SiO2 (amorphous, 4.1 surface OH per nm²), O atom (in a molecule with no bond to the surface; bonded to C; accepting 2 H bonds from O) of intact adsorbed acetic acid, coverage 0.69 × 10¹⁴ cm⁻² | r2SCAN+rVV10 (remark: one small patch, and a learned potential made the glass; the surface is metastable, as it has a lower form) | interatomic distance between bonded O and C atoms 1.23 Å | minimum H···A hydrogen-bond distance with this atom as acceptor A and O as donor 1.74 Å | height along the surface normal, measured from the adsorbate-free slab's topmost heavy atom -0.3 Å